Simulation summary

CCSD(T)//PBE0-D3(BJ) predicts that the gas-phase reaction [V(OH)4]2 → 2 V(OH)4 (remark: not checked against measurements; a ground state's spin is unsure) has a dissociation enthalpy at 298 K of 110.8 kJ/mol.
ωB97M-V//PBE0-D3(BJ) gives the gas-phase reaction Mo2Cl8 → 2 MoCl4 (remark: not checked against measurements; a ground state's spin is unsure) a dissociation enthalpy at 298 K of 48.9 kJ/mol.
r2SCAN+rVV10//PBE0-D3(BJ) gives the gas-phase reaction Al2H2(CH3)4 → 2 AlH(CH3)2 (remark: not checked against measurements) a dissociation enthalpy at 298 K of 155.7 kJ/mol.
ωB97M-V//PBE0-D3(BJ) predicts that the gas-phase reaction [ZnI2]2 → 2 ZnI2 (remark: not checked against measurements) has a dissociation enthalpy at 298 K of 75.4 kJ/mol, a Gibbs energy of reaction at 298 K and 1 bar of 34 kJ/mol, a Gibbs energy of reaction at 500 K and 1 bar of 4 kJ/mol and a Gibbs energy of reaction at 700 K and 1 bar of -26 kJ/mol.
PBE0-D3(BJ) gives the gas-phase reaction [BaH2]2 → 2 BaH2 (remark: not checked against measurements) a dissociation enthalpy at 298 K of 235.5 kJ/mol and a reaction entropy at 298 K and 1 bar of 182 J/(mol K).
PBE0-D3(BJ) predicts that the gas-phase reaction [Sc(OSiMe3)3]2 → 2 Sc(OSiMe3)3 (remark: not checked against measurements) has a dissociation enthalpy at 298 K of 317.9 kJ/mol and a reaction entropy at 298 K and 1 bar of 311 J/(mol K).
r2SCAN-D4//PBE0-D3(BJ) predicts that the gas-phase reaction Ta3F15 → 3 TaF5 (remark: not checked against measurements) has a dissociation enthalpy at 298 K of 198.0 kJ/mol.
ωB97M(2)//PBE0-D3(BJ) gives the gas-phase reaction [BMe2(OH)]2 → 2 BMe2(OH) (remark: not checked against measurements; the dimer is a loose pair) a dissociation enthalpy at 298 K of 19.4 kJ/mol.
r2SCAN-D4//PBE0-D3(BJ) predicts that the gas-phase reaction [Ba(OH)2]2 → 2 Ba(OH)2 (remark: not checked against measurements) has a dissociation enthalpy at 298 K of 203.9 kJ/mol.
ωB97M-V//PBE0-D3(BJ) gives the gas-phase reaction [ZnMe(OH)]2 → 2 ZnMe(OH) (remark: not checked against measurements) a dissociation enthalpy at 298 K of 140.3 kJ/mol, a Gibbs energy of reaction at 298 K and 1 bar of 92 kJ/mol, a Gibbs energy of reaction at 500 K and 1 bar of 58 kJ/mol and a Gibbs energy of reaction at 700 K and 1 bar of 24 kJ/mol.
PBE0-D3(BJ) gives the gas-phase reaction [SrF2]2 → 2 SrF2 (remark: not checked against measurements) a dissociation enthalpy at 298 K of 262.5 kJ/mol and a reaction entropy at 298 K and 1 bar of 179 J/(mol K).
ωB97M-V//PBE0-D3(BJ) gives the gas-phase reaction [CdEt2]2 → 2 CdEt2 (remark: not checked against measurements; the dimer is a loose pair) a dissociation enthalpy at 298 K of 30.9 kJ/mol, a Gibbs energy of reaction at 298 K and 1 bar of -25 kJ/mol, a Gibbs energy of reaction at 500 K and 1 bar of -66 kJ/mol and a Gibbs energy of reaction at 700 K and 1 bar of -107 kJ/mol.